## Ba2CuSe3 (space group P-6)
PET-OMat-S (machine-learned potential) results
formation energy: -1.1 eV per atom

## Li2Zn2NP (space group R3m)
SevenNet-0 (machine-learned potential) results
elastic stiffness constant C44: 40.90 GPa